{"formula": "ZnMgSe2", "sg": "No. 122", "xc": "BEEF-vdW", "elastic constant C33 [GPa]": 64.91, "elastic constant C44 [GPa]": 29.32, "Poisson's ratio (Hill average)": 0.314, "longitudinal speed of sound in a polycrystal [km/s]": 4.365, "transverse speed of sound in a polycrystal [km/s]": 2.273, "elastic Debye temperature [K]": 256.9}